DFT results

With r2SCAN, we obtain for BAlPSb (Pmm2, orthorhombic) (remark: doubtful) an electronic DOS in a window of about ±0.4 eV centered on the Fermi energy of 0.243 states/eV per atom.
Calculations on rock-salt ZrC (Fm-3m, cubic) with PBE yield an electronic DOS in a window of about ±0.4 eV centered on the Fermi energy of 0.155 states/eV per atom.
Calculations on a Mn dopant on a Ni site (site 1 of 2) in CoNi3Si8 (Cmmm, orthorhombic) (1-in-6 replacement) with PBE yield an electronic DOS in a window of about ±0.4 eV centered on the Fermi energy of 0.253 states/eV per atom.
With LDA, we obtain for neutral Li in an interstitial position in Si2CGe (R3m, rhombohedral) (supercell of 32 atoms) an electronic DOS in a window of about ±0.4 eV centered on the Fermi energy of 0.238 states/eV per atom.
Calculations on Ge substituting for Si (site 1 of 2) in Sr3LaSi8 (R32) (1 in 16) with PBE yield an electronic DOS in a window of about ±0.4 eV centered on the Fermi energy of 0.354 states/eV per atom.
Calculations on a Si dopant on a N site in Cu3NF3 (Pm-3m, cubic) (1-in-4 replacement) with PBEsol (remark: doubtful: the average over energy may be far from the value at the Fermi level itself, and can even change the other way) yield an electronic DOS in a window of about ±0.4 eV centered on the Fermi energy of 0.587 states/eV per atom.
Calculations on a neutral vacant Ti site (16-fold site) in Be3Ti (C2/m, monoclinic) (supercell of 36 atoms) with r2SCAN+rVV10 yield an electronic DOS in a window of about ±0.4 eV centered on the Fermi energy of 0.374 states/eV per atom, a spin polarization around the Fermi energy of 3.15 %, a net spin magnetization integrated over the cell of 5.47 μB and a largest local magnetic moment (spin contribution) of 0.629 μB.
Calculations on a W dopant on a Ti site in NiAs-type TiS (1-in-18 replacement) with GFN1-xTB (tight binding) yield an electronic DOS in a window of about ±0.4 eV centered on the Fermi energy of 2.731 states/eV per atom.
Calculations on a P dopant on a S site in NbMoS2Se2 (P-6m2, hexagonal) (1-in-8 replacement) with GFN1-xTB (tight binding) yield an electronic DOS in a window of about ±0.4 eV centered on the Fermi energy of 0.557 states/eV per atom.
Calculations on a Zn dopant on a Mg site in MgHf2N3I (P4/mmm, tetragonal) (1-in-4 replacement) with PBEsol (remark: doubtful) yield an electronic DOS in a window of about ±0.4 eV centered on the Fermi energy of 0.211 states/eV per atom.
Calculations on HfNbAlC (P-3m1, trigonal) with LDA yield an electronic DOS in a window of about ±0.4 eV centered on the Fermi energy of 0.350 states/eV per atom.
With RPBE, we obtain for a neutral Ru-on-W antisite in WRu (P-6m2, hexagonal) (supercell of 36 atoms) an electronic DOS in a window of about ±0.4 eV centered on the Fermi energy of 0.847 states/eV per atom.
Calculations on Fe2Pt3Ni3 (P4mm, tetragonal) with vdW-DF-cx yield an electronic DOS in a window of about ±0.4 eV centered on the Fermi energy of 0.958 states/eV per atom, a spin polarization around the Fermi energy of -47.85 % and a largest local magnetic moment (spin contribution) of 3.070 μB.
With revPBE, we obtain for TaMoC2 (Imm2) an electronic DOS in a window of about ±0.4 eV centered on the Fermi energy of 0.527 states/eV per atom.
With PBE, we obtain for FeCoNi (P3m1, trigonal) (+1.5% biaxial strain in the (0001) plane) an electronic DOS in a window of about ±0.4 eV centered on the Fermi energy of 1.219 states/eV per atom, a spin polarization around the Fermi energy of -65.50 % and a largest local magnetic moment (spin contribution) of 2.576 μB.
With vdW-DF-C09, we obtain for a neutral vacant Se site (site 2 of 2) in NbSe2 (P6_3/mmc, hexagonal) (supercell of 36 atoms) an electronic DOS in a window of about ±0.4 eV centered on the Fermi energy of 0.569 states/eV per atom.